Computed values

## hydroxylated (0001) surface of wurtzite ZnO with 5.6 bridging OH groups per nm², surface O atom (bonded to Zn, and to In of the adsorbate; 0.7 Å above the adsorbate-free surface's top heavy atom) beside the adsorbed product of the step O-H* + In(NMe2)3 → O-In(NMe2)2* + HNMe2, 0.92 nm⁻² coverage
r2SCAN ΔSCF on r2SCAN+rVV10 geometries results
remark: its lab check passed, but had no case like this; the slab has an unscreened polarization field; the product may have lower forms
final-state (screening) contribution to the O 1s binding energy shift from the substrate line: -0.07 eV